Relaxed structures from a DFT study of these cases:
- an N vacancy with added 2 H near the interface of SiO2 on the polar faces of Al0.25Ga0.75N
- an N vacancy near the interface of SiO2 on the polar faces of Al0.25Ga0.75N

They can include metastable forms and reference structures, such as a clean host or a free molecule. Learned potentials proposed many of the starting structures, and made any amorphous part.

A periodic cell (Al20Ga59H8N74O73Si33, charge +1), relaxed in HSE06:
267
Lattice="11.4786 0 0 -0.4415 11.4701 0 0.8757 -0.6175 24.9292" pbc="T T T"
N 2.28 8.816 0.439
N 8.47 7.164 0.494
N 4.594 11.039 0.584
N 9.374 4.137 0.678
N 6.217 4.869 0.74
N 3.273 5.691 0.707
N 0.137 6.422 0.689
N 5.402 7.906 0.68
N 1.009 3.371 0.846
N 10.729 9.541 0.834
N 7.749 10.296 0.839
N 1.853 0.391 0.867
N 10.343 1.12 0.931
N 7.191 1.881 0.869
N 4.106 2.672 0.958
Ga 8.002 5.386 1.237
Ga 1.897 7.006 1.241
Ga 10.27 7.689 1.212
Ga 4.07 9.273 1.198
Ga 6.761 0.062 1.341
Ga 3.716 0.824 1.303
Ga 11.127 4.676 1.32
Ga 7.19 8.489 1.296
Al 1.026 10.041 1.262
Al 0.564 1.634 1.45
Ga 8.977 2.374 1.392
Ga 2.761 3.952 1.415
Al 4.994 6.147 1.363
Al 9.456 10.835 1.41
Ga 5.879 3.148 1.495
N 7.994 5.42 3.229
N 1.939 6.984 3.232
N 10.238 7.692 3.19
N 7.119 8.46 3.244
N 4.071 9.203 3.205
N 1.066 9.959 3.184
N 6.73 0.067 3.297
N 3.691 0.832 3.285
N 0.591 1.622 3.316
N 8.928 2.384 3.339
N 11.132 4.665 3.27
N 4.971 6.19 3.268
N 9.402 10.774 3.289
N 5.869 3.179 3.412
N 2.776 3.971 3.354
Ga 0.131 6.456 3.841
Al 5.381 7.961 3.839
Al 2.346 8.728 3.847
Ga 10.74 9.475 3.817
Ga 1.914 0.303 3.852
Ga 10.279 1.106 3.893
Ga 4.086 2.63 3.941
Ga 0.997 3.419 3.923
Ga 9.353 4.185 3.903
Al 6.28 4.946 3.909
Al 3.224 5.723 3.889
Ga 8.474 7.193 3.855
Ga 7.617 10.251 3.883
Ga 4.531 10.993 3.903
Ga 7.168 1.85 3.956
N 1.893 0.316 5.809
N 10.26 1.099 5.835
N 6.275 4.931 5.814
N 3.186 5.724 5.797
N 0.144 6.424 5.818
N 8.468 7.21 5.806
N 5.359 7.992 5.754
N 2.356 8.704 5.771
N 10.718 9.483 5.764
N 7.564 10.284 5.848
N 7.138 1.812 5.902
N 4.074 2.617 5.9
N 0.96 3.427 5.86
N 9.394 4.184 5.857
N 4.541 10.979 5.889
Ga 0.56 1.606 6.412
Ga 8.921 2.376 6.442
Ga 2.742 3.934 6.444
Al 11.138 4.674 6.416
Al 1.881 6.956 6.393
Ga 10.249 7.706 6.394
Ga 7.124 8.47 6.433
Al 4.079 9.212 6.414
Ga 1.004 9.988 6.386
Ga 9.38 10.76 6.376
Al 6.711 0.062 6.455
Ga 3.644 0.815 6.467
Ga 5.854 3.152 6.502
Ga 8.032 5.434 6.483
Ga 4.96 6.212 6.47
N 11.132 4.644 8.303
N 1.881 6.938 8.301
N 10.204 7.719 8.332
N 4.1 9.18 8.338
N 0.988 10.041 8.332
N 9.369 10.755 8.311
N 6.691 0.071 8.379
N 0.575 1.569 8.355
N 8.894 2.364 8.381
N 2.78 3.889 8.398
N 7.981 5.41 8.442
N 7.074 8.44 8.399
N 3.605 0.843 8.484
N 5.824 3.178 8.491
N 5.005 6.2 8.465
Al 1.818 0.301 8.948
Ga 10.246 1.084 8.89
Ga 0.067 6.448 8.886
Ga 2.288 8.743 8.93
Ga 7.602 10.234 8.881
Ga 4.507 10.961 8.936
Al 4.073 2.652 8.957
Ga 0.985 3.378 8.979
Ga 9.369 4.154 8.983
Ga 3.217 5.673 9.021
Ga 8.454 7.205 9.049
Ga 10.696 9.487 8.956
Ga 7.153 1.835 9.083
Al 6.275 4.936 9.116
Al 5.366 7.959 9.084
N 10.232 1.119 10.811
N 11.567 6.497 10.803
N 7.667 10.211 10.815
N 1.782 0.323 10.862
N 4.061 2.621 10.858
N 0.958 3.322 10.923
N 9.419 4.13 10.914
N 2.23 8.701 10.861
N 10.663 9.517 10.884
O 4.255 10.867 10.924
N 3.142 5.711 11.021
N 8.445 7.218 10.996
N 5.293 8.044 11.036
Ga 3.545 0.848 11.135
N 7.247 1.936 11.058
N 6.264 4.95 11.093
H 6.946 10.879 11.067
Al 1.799 6.959 11.186
Al 0.481 1.57 11.448
Ga 9.4 10.812 11.367
Al 9.03 2.41 11.457
Ga 5.794 3.128 11.523
Ga 11.186 4.708 11.476
Ga 7.122 8.492 11.599
Al 3.874 9.194 11.631
Ga 2.68 3.882 11.659
Ga 8.132 5.412 11.674
Ga 10.243 7.741 11.652
Ga 0.922 9.991 11.665
Ga 4.91 6.231 11.801
Ga 7.123 0.982 12.781
O 11.583 1.26 13.102
O 8.989 1.972 13.21
O 5.632 2.096 13.224
H 2.782 3.753 13.175
O 11.445 5.212 13.197
H 10.394 7.869 13.176
O 3.254 9.193 13.242
H 0.786 10.045 13.193
O 7.294 9.06 13.336
O 8.763 5.321 13.372
O 4.984 6.206 13.633
O 9.12 11.022 13.708
Si 10.229 1.109 13.927
Si 7.502 10.513 13.931
Si 10.166 5.287 14.166
Si 5.403 2.476 14.828
Si 3.268 9.251 14.857
O 6.5 3.647 14.993
O 3.864 2.832 15.071
O 10.275 3.97 15.101
Si 4.367 6.367 15.12
O 4.281 10.496 15.07
O 3.098 5.326 15.241
O 10.236 6.544 15.211
O 10.628 1.483 15.438
O 3.818 7.851 15.378
O 6.917 10.638 15.425
O 1.284 3.251 15.623
O 5.848 1.239 15.746
Si 2.791 3.835 15.794
O 1.925 9.486 15.758
Si 11.191 2.957 15.936
Si 5.886 -0.362 15.976
O 7.993 5.552 16.067
Si 7.353 4.072 16.299
O 5.385 6.221 16.396
Si 9.145 6.677 16.383
O 8.756 8.259 16.547
O 10.993 9.692 16.698
O 8.387 2.932 16.771
Si 1.06 9.391 17.138
O 3.139 3.84 17.349
Si 9.554 9.398 17.401
O 10.846 3.061 17.522
O 6.279 4.118 17.513
O 5.165 10.641 17.467
O 8.63 10.71 17.686
O 9.692 6.245 17.841
Si 5.824 5.634 17.855
O 1.141 7.955 17.936
Si 9.325 2.928 18.109
O 1.574 10.544 18.181
O 7.128 6.251 18.64
Si 3.248 4.624 18.745
O 4.545 5.601 18.82
O 9.16 1.558 18.922
O 1.957 5.572 18.93
O 9.943 8.889 18.888
Si 5.549 -0.405 19.033
Si 8.617 0.049 19.047
Si 8.66 5.765 19.002
O 8.859 4.152 19.071
O 4.6 0.902 19.173
O 7.049 0.066 19.335
Si 1.507 7.086 19.279
Si 1.801 -0.379 19.703
O 3.443 3.424 19.786
O 2.174 1.177 19.911
O 4.617 9.744 19.85
O 2.756 7.834 19.977
Si 3.642 1.859 20.086
O 11.313 10.841 20.126
Si 10.086 9.814 20.215
O 11.752 6.878 20.337
O 8.797 10.761 20.335
O 9.104 6.451 20.38
Si 3.388 9.12 20.72
O 2.269 10.283 20.762
Si 10.368 7.117 21.134
O 10.229 8.712 21.364
O 4.334 1.913 21.537
O 5.776 -0.247 22.102
O 3.671 8.668 22.259
Si 5.233 1.161 22.62
O 10.21 6.477 22.652
O 5.358 4.191 23.212
O 1.579 7.286 23.228
O 6.162 8.62 23.167
O 11.489 4.228 23.288
O 2.755 4.689 23.33
O 6.423 1.932 23.405
O 10.172 1.897 23.382
O 8.778 4.101 23.375
O 7.419 6.248 23.39
O 1.531 0.858 23.509
O 4.683 6.596 23.537
O 8.741 8.32 23.54
Si 2.703 8.366 23.543
Ga 6.004 10.355 23.523
O 8.186 -0.576 23.577
O 4.111 0.637 23.747
Ga 7.016 3.71 23.718
Ga 1.185 5.548 23.661
Si 8.974 6.739 23.68
O 1.997 9.844 23.669
O 10.32 10.338 23.654
Si 10.197 3.442 23.788
Si 4.203 5.062 23.83
Si 6.157 7.214 23.83
Ga 11.262 0.584 23.876
Si 2.7 -0.076 24.036
Si 8.844 9.84 24
H 11.55 9.025 24.744
H 8.022 1.235 24.775
H 1.913 2.732 24.752
H 5.084 2.094 24.876

A periodic cell (Al20Ga59H8N74O73Si33, net moment 1 μB), relaxed in HSE06:
267
Lattice="11.4786 0 0 -0.4415 11.4701 0 0.8757 -0.6175 24.9292" pbc="T T T"
N 2.279 8.819 0.43
N 8.471 7.168 0.492
N 4.596 11.04 0.576
N 9.374 4.139 0.67
N 6.218 4.871 0.732
N 3.274 5.694 0.699
N 0.137 6.424 0.684
N 5.404 7.908 0.674
N 1.008 3.373 0.836
N 10.729 9.544 0.826
N 7.751 10.3 0.83
N 1.851 0.392 0.855
N 10.342 1.121 0.923
N 7.193 1.883 0.859
N 4.106 2.674 0.945
Ga 8.002 5.388 1.239
Ga 1.898 7.008 1.242
Ga 10.271 7.692 1.215
Ga 4.07 9.275 1.198
Ga 6.762 0.065 1.34
Ga 3.717 0.827 1.3
Ga 11.127 4.677 1.32
Ga 7.19 8.493 1.299
Al 1.026 10.042 1.262
Al 0.564 1.636 1.446
Ga 8.977 2.376 1.394
Ga 2.761 3.953 1.411
Al 4.994 6.149 1.361
Al 9.457 10.837 1.413
Ga 5.88 3.149 1.491
N 7.994 5.421 3.225
N 1.939 6.984 3.225
N 10.239 7.694 3.187
N 7.119 8.462 3.241
N 4.071 9.203 3.194
N 1.067 9.959 3.175
N 6.732 0.069 3.288
N 3.692 0.833 3.269
N 0.59 1.625 3.307
N 8.928 2.385 3.334
N 2.775 3.973 3.343
N 11.132 4.666 3.264
N 4.971 6.19 3.262
N 9.402 10.775 3.285
N 5.871 3.181 3.401
Ga 1.915 0.305 3.85
Ga 0.132 6.457 3.846
Al 5.38 7.962 3.842
Al 2.347 8.73 3.849
Ga 10.742 9.477 3.823
Ga 10.281 1.108 3.899
Ga 4.086 2.631 3.939
Ga 0.999 3.419 3.926
Ga 9.354 4.185 3.907
Al 6.28 4.945 3.913
Al 3.224 5.722 3.891
Ga 8.474 7.194 3.859
Ga 7.615 10.255 3.89
Ga 4.531 10.995 3.902
Ga 7.166 1.851 3.961
N 5.359 7.992 5.749
N 1.893 0.316 5.789
N 10.261 1.1 5.832
N 6.275 4.928 5.812
N 3.185 5.721 5.793
N 0.145 6.423 5.814
N 8.469 7.209 5.804
N 2.357 8.704 5.764
N 10.719 9.483 5.763
N 7.562 10.286 5.847
N 7.135 1.811 5.9
N 4.073 2.619 5.879
N 0.961 3.426 5.856
N 9.395 4.185 5.854
N 4.542 10.977 5.866
Ga 0.568 1.602 6.421
Ga 8.919 2.375 6.448
Al 11.14 4.672 6.422
Al 1.885 6.956 6.397
Ga 10.251 7.706 6.4
Ga 7.122 8.47 6.437
Al 4.081 9.219 6.424
Ga 1.01 9.996 6.394
Ga 9.38 10.761 6.383
Al 6.7 0.061 6.467
Ga 3.646 0.814 6.471
Ga 5.843 3.148 6.518
Ga 2.748 3.927 6.457
Ga 8.03 5.432 6.488
Ga 4.958 6.211 6.475
N 11.132 4.644 8.304
N 1.883 6.935 8.297
N 10.207 7.718 8.332
N 4.104 9.188 8.332
N 0.996 10.05 8.329
N 9.367 10.755 8.312
N 6.677 0.068 8.379
N 3.608 0.843 8.425
N 0.585 1.565 8.352
N 8.895 2.363 8.38
N 2.784 3.878 8.401
N 7.979 5.408 8.441
N 7.076 8.438 8.395
N 5.812 3.17 8.497
N 5.004 6.2 8.46
Ga 10.258 1.086 8.89
Ga 0.073 6.447 8.893
Ga 2.296 8.747 8.929
Ga 7.589 10.239 8.878
Al 1.863 0.314 8.987
Al 4.055 2.607 9.01
Ga 0.988 3.371 8.986
Ga 9.369 4.153 8.989
Ga 3.219 5.664 9.028
Ga 10.709 9.492 8.953
Ga 4.474 10.985 9.007
Ga 7.147 1.829 9.084
Al 6.268 4.93 9.119
Ga 8.454 7.205 9.052
Al 5.361 7.964 9.083
N 10.226 1.123 10.808
N 11.574 6.495 10.809
N 7.663 10.208 10.811
N 1.78 0.325 10.851
N 4.041 2.604 10.876
N 0.951 3.32 10.924
N 9.419 4.135 10.919
N 2.231 8.701 10.852
N 10.66 9.511 10.878
O 4.265 10.837 10.907
N 7.247 1.942 11.049
N 3.144 5.713 11.02
N 8.448 7.216 10.997
N 5.299 8.03 11.032
N 6.267 4.952 11.089
H 6.934 10.867 11.063
Al 1.808 6.965 11.191
Ga 9.401 10.812 11.331
Al 0.495 1.553 11.443
Al 9.027 2.412 11.457
Ga 5.766 3.125 11.498
Ga 11.194 4.703 11.477
Ga 3.52 0.826 11.649
Ga 2.698 3.857 11.649
Ga 10.248 7.744 11.649
Ga 7.118 8.489 11.596
Al 3.88 9.203 11.614
Ga 0.933 10.024 11.64
Ga 8.126 5.41 11.673
Ga 4.909 6.229 11.8
Ga 7.11 0.985 12.76
O 11.574 1.258 13.101
O 8.988 1.977 13.21
O 5.695 2.158 13.239
H 2.722 3.826 13.178
O 11.423 5.208 13.205
H 10.384 7.864 13.175
O 3.277 9.091 13.242
H 0.797 10.001 13.173
O 7.29 9.068 13.333
O 8.739 5.323 13.384
O 4.988 6.206 13.644
O 9.109 11.028 13.742
Si 10.222 1.11 13.924
Si 7.492 10.525 13.922
Si 10.146 5.291 14.167
Si 5.403 2.492 14.828
Si 3.276 9.222 14.845
O 6.483 3.668 15.047
O 3.864 2.854 15.061
O 10.26 3.988 15.126
Si 4.382 6.37 15.131
O 4.254 10.496 15.055
O 10.222 6.551 15.214
O 3.094 5.35 15.259
O 10.626 1.496 15.437
O 3.863 7.859 15.43
O 6.894 10.641 15.417
O 1.28 3.271 15.63
O 5.822 1.242 15.745
O 1.923 9.448 15.745
Si 2.79 3.849 15.784
Si 11.187 2.966 15.935
Si 5.861 -0.361 15.954
O 7.995 5.547 16.106
Si 7.351 4.069 16.337
O 5.397 6.194 16.411
Si 9.144 6.679 16.394
O 8.746 8.261 16.557
O 10.994 9.682 16.696
O 8.387 2.923 16.793
Si 1.064 9.375 17.123
O 3.146 3.842 17.343
Si 9.555 9.399 17.398
O 10.851 3.057 17.529
O 5.15 10.638 17.451
O 6.3 4.114 17.573
O 8.642 10.719 17.684
Si 5.83 5.632 17.878
O 9.698 6.259 17.855
O 1.137 7.946 17.937
Si 9.334 2.928 18.12
O 1.579 10.532 18.166
Si 3.25 4.622 18.739
O 7.131 6.26 18.666
O 4.542 5.604 18.835
O 9.165 1.561 18.941
O 1.956 5.566 18.931
O 9.939 8.889 18.887
Si 5.548 -0.409 19.013
Si 8.62 0.051 19.045
Si 8.666 5.772 19.011
O 8.875 4.159 19.081
O 4.604 0.901 19.161
O 7.049 0.057 19.32
Si 1.509 7.08 19.277
Si 1.803 -0.386 19.685
O 3.441 3.42 19.78
O 4.616 9.744 19.841
O 2.178 1.17 19.895
O 2.761 7.828 19.971
Si 3.645 1.854 20.073
O 11.313 10.844 20.109
Si 10.087 9.815 20.21
O 11.759 6.874 20.342
O 8.796 10.759 20.335
O 9.11 6.454 20.392
Si 3.389 9.118 20.711
O 2.265 10.276 20.748
Si 10.377 7.121 21.14
O 10.243 8.717 21.361
O 4.336 1.906 21.524
O 5.777 -0.252 22.099
O 3.672 8.667 22.252
Si 5.234 1.157 22.611
O 10.219 6.484 22.659
O 5.358 4.191 23.206
O 1.581 7.288 23.219
O 6.165 8.62 23.159
O 11.49 4.232 23.28
O 2.757 4.695 23.321
O 6.425 1.933 23.389
O 10.178 1.901 23.37
O 8.778 4.097 23.362
O 7.425 6.252 23.385
O 1.53 0.859 23.496
O 4.689 6.596 23.528
O 8.744 8.325 23.531
Si 2.703 8.369 23.538
Ga 6.005 10.355 23.524
O 8.187 -0.575 23.566
O 10.319 10.343 23.639
O 4.109 0.641 23.735
Ga 7.016 3.711 23.716
Ga 1.186 5.551 23.661
Si 8.978 6.746 23.682
O 1.998 9.847 23.652
Si 10.198 3.444 23.783
Si 4.205 5.065 23.826
Si 6.161 7.216 23.827
Ga 11.263 0.586 23.874
Si 2.699 -0.074 24.028
Si 8.846 9.844 23.994
H 1.911 2.734 24.742
H 11.548 9.027 24.737
H 8.027 1.236 24.765
H 5.082 2.098 24.864

A periodic cell (Al20Ga59H8N74O73Si33, charge -1), relaxed in HSE06:
267
Lattice="11.4786 0 0 -0.4415 11.4701 0 0.8757 -0.6175 24.9292" pbc="T T T"
N 2.276 8.845 0.414
N 8.468 7.193 0.497
N 4.598 11.066 0.556
N 9.372 4.168 0.655
N 6.217 4.904 0.71
N 3.272 5.726 0.684
N 0.133 6.452 0.674
N 5.405 7.937 0.66
N 1.848 0.421 0.834
N 7.194 1.914 0.832
N 1.003 3.406 0.814
N 10.727 9.571 0.809
N 7.757 10.327 0.813
N 10.341 1.145 0.897
N 4.102 2.71 0.918
Ga 8.001 5.413 1.241
Ga 1.894 7.036 1.238
Ga 10.272 7.721 1.217
Ga 4.069 9.302 1.187
Al 1.022 10.07 1.248
Ga 6.767 0.096 1.321
Ga 3.716 0.86 1.276
Ga 11.123 4.708 1.318
Ga 7.191 8.523 1.297
Al 0.56 1.67 1.424
Ga 8.979 2.404 1.377
Ga 2.754 3.987 1.396
Al 4.993 6.179 1.352
Al 9.459 10.865 1.406
Ga 5.88 3.181 1.467
N 3.689 0.875 3.238
N 7.998 5.457 3.219
N 4.972 6.227 3.247
N 1.939 7.023 3.213
N 10.242 7.728 3.182
N 7.123 8.495 3.231
N 4.072 9.236 3.172
N 1.066 9.989 3.15
N 6.739 0.105 3.26
N 0.584 1.67 3.278
N 8.932 2.423 3.311
N 2.769 4.021 3.319
N 11.13 4.706 3.257
N 9.407 10.809 3.271
N 5.878 3.224 3.369
Ga 1.904 0.341 3.817
Al 5.383 7.999 3.837
Al 2.349 8.769 3.841
Ga 10.745 9.511 3.822
Ga 10.281 1.145 3.89
Ga 7.169 1.891 3.94
Ga 4.089 2.684 3.902
Ga 0.997 3.458 3.921
Ga 9.356 4.219 3.91
Al 6.281 4.986 3.908
Al 3.225 5.766 3.889
Ga 0.136 6.494 3.855
Ga 8.479 7.23 3.866
Ga 7.62 10.289 3.881
Ga 4.534 11.034 3.873
N 1.865 0.351 5.738
N 5.366 8.038 5.737
N 2.365 8.75 5.747
N 10.256 1.14 5.814
N 4.079 2.696 5.821
N 0.961 3.471 5.846
N 6.279 4.981 5.801
N 3.189 5.778 5.787
N 0.155 6.465 5.819
N 8.48 7.248 5.807
N 10.724 9.516 5.755
N 7.57 10.319 5.825
N 4.542 11.028 5.817
N 7.137 1.857 5.866
N 9.401 4.222 5.853
Al 6.702 0.102 6.436
Ga 3.629 0.882 6.376
Ga 0.561 1.643 6.411
Ga 2.75 3.981 6.446
Al 11.144 4.716 6.438
Al 1.896 7.013 6.416
Ga 10.262 7.746 6.42
Ga 7.126 8.508 6.444
Al 4.091 9.277 6.416
Ga 1.017 10.034 6.388
Ga 9.387 10.799 6.379
Ga 8.916 2.407 6.453
Ga 5.848 3.193 6.494
Ga 8.035 5.47 6.496
Ga 4.963 6.264 6.489
N 6.705 0.104 8.314
N 3.534 0.98 8.254
N 0.557 1.615 8.337
N 11.135 4.695 8.32
N 1.901 7.011 8.316
N 4.13 9.253 8.303
N 1.01 10.088 8.32
N 9.387 10.787 8.299
N 8.887 2.393 8.377
N 2.779 3.961 8.387
N 7.986 5.443 8.443
N 10.227 7.757 8.352
N 7.088 8.47 8.4
N 5.819 3.221 8.461
N 5.016 6.261 8.475
Al 1.862 0.374 8.913
Ga 10.245 1.118 8.915
Al 4.053 2.674 8.936
Ga 0.105 6.496 8.933
Ga 7.603 10.28 8.859
Ga 0.993 3.41 8.984
Ga 9.367 4.173 9.006
Ga 3.226 5.731 9.049
Ga 2.354 8.831 8.964
Ga 10.726 9.539 8.976
Ga 4.454 11.113 9.017
Ga 7.13 1.842 9.08
Al 6.272 4.968 9.121
Ga 8.47 7.236 9.062
Al 5.359 8.041 9.111
N 1.88 0.364 10.799
N 10.253 1.139 10.823
N 4.063 2.596 10.815
N 7.732 10.213 10.785
N 0.972 3.339 10.921
N 9.401 4.111 10.924
N 0.158 6.527 10.856
N 2.345 8.792 10.895
N 10.717 9.549 10.907
Ga 3.821 0.621 10.995
N 3.171 5.743 11.042
N 8.487 7.224 11.006
H 7.054 10.932 11.005
N 7.184 1.835 11.059
N 6.276 4.955 11.098
N 5.318 8.086 11.088
Al 1.875 7.043 11.261
Al 0.554 1.557 11.434
Ga 9.441 10.84 11.416
Al 8.971 2.364 11.527
Ga 5.783 3.109 11.494
Ga 11.191 4.701 11.483
Ga 2.733 3.835 11.626
Ga 7.162 8.511 11.596
Ga 0.999 10.091 11.628
Ga 8.143 5.409 11.679
Ga 10.29 7.772 11.668
Ga 4.93 6.246 11.829
Al 3.937 9.218 11.902
O 4.401 10.962 12.206
Ga 6.46 0.544 12.55
O 11.694 1.135 13.082
O 5.543 2.096 13.196
O 9.216 2.159 13.241
H 2.797 3.801 13.155
O 11.386 5.149 13.228
H 10.41 7.883 13.197
H 0.957 10.099 13.166
O 7.374 9.06 13.33
O 8.706 5.3 13.408
O 3.16 8.659 13.38
O 9.071 11.104 13.6
O 5.012 6.212 13.687
Si 7.456 10.569 13.842
Si 10.301 1.153 13.868
Si 10.112 5.239 14.188
Si 5.354 2.397 14.791
Si 3.238 9.015 14.947
O 3.83 2.788 15.077
O 6.471 3.531 15.058
O 4.242 10.283 15.05
O 10.254 3.989 15.215
O 3.102 5.287 15.249
Si 4.402 6.291 15.177
O 10.175 6.521 15.22
O 10.694 1.455 15.41
O 6.897 10.628 15.369
O 1.269 3.25 15.644
O 5.703 1.113 15.686
O 3.875 7.735 15.657
Si 2.783 3.799 15.786
O 1.878 9.324 15.801
Si 5.394 10.993 15.905
Si 11.187 2.923 15.952
O 7.987 5.424 16.137
Si 7.34 3.94 16.345
O 5.436 6.035 16.427
Si 9.108 6.588 16.41
O 8.67 8.158 16.605
O 10.928 9.583 16.701
O 8.39 2.807 16.809
Si 0.994 9.297 17.153
O 3.142 3.799 17.345
Si 9.49 9.308 17.41
O 5.147 10.566 17.427
O 10.859 2.959 17.553
O 6.311 3.981 17.607
O 8.584 10.632 17.695
Si 5.846 5.502 17.904
O 9.695 6.176 17.865
O 1.082 7.889 17.994
Si 9.341 2.831 18.132
O 1.495 10.484 18.169
Si 3.237 4.566 18.742
O 7.136 6.141 18.7
O 1.951 5.516 18.939
O 4.553 5.513 18.858
O 9.901 8.821 18.902
Si 5.513 -0.451 18.975
O 9.169 1.469 18.964
Si 8.68 5.673 19.027
Si 8.576 -0.023 19.05
O 4.551 0.849 19.114
O 8.893 4.063 19.098
O 7.004 0.032 19.31
Si 1.502 7.021 19.309
Si 1.742 -0.44 19.69
O 3.381 3.358 19.779
O 4.578 9.719 19.828
O 2.143 1.106 19.911
O 2.768 7.763 19.983
Si 3.612 1.796 20.052
O 11.251 10.809 20.122
Si 10.042 9.757 20.217
O 8.728 10.669 20.344
O 9.127 6.364 20.407
O 11.77 6.806 20.39
Si 3.366 9.079 20.703
O 2.205 10.199 20.732
Si 10.374 7.064 21.154
O 10.23 8.66 21.362
O 4.341 1.871 21.483
O 5.779 -0.258 22.089
O 3.667 8.666 22.248
Si 5.242 1.157 22.589
O 10.217 6.47 22.686
O 6.174 8.632 23.133
O 5.345 4.194 23.199
O 1.566 7.313 23.216
O 8.775 4.104 23.341
O 11.498 4.239 23.266
O 2.753 4.727 23.306
O 6.432 1.948 23.351
O 10.179 1.92 23.354
O 7.427 6.266 23.382
O 8.19 -0.559 23.549
O 1.531 0.88 23.468
O 4.7 6.61 23.51
O 8.749 8.34 23.526
Si 2.693 8.389 23.534
Ga 6.01 10.362 23.518
O 1.998 9.873 23.633
O 10.32 10.363 23.598
O 4.112 0.66 23.717
Ga 7.013 3.73 23.699
Ga 1.178 5.573 23.656
Si 8.975 6.763 23.694
Si 10.198 3.463 23.77
Si 4.203 5.087 23.816
Si 6.165 7.235 23.817
Ga 11.265 0.603 23.853
Si 2.698 -0.049 24.01
Si 8.852 9.863 23.979
H 8.033 1.265 24.739
H 1.901 2.778 24.72
H 11.543 9.048 24.72
H 5.069 2.139 24.837
